When BiPbBaTlAsF5 (R3m) is calculated with rev-vdW-DF2, the average volume per atom is 22.7 A^3/atom.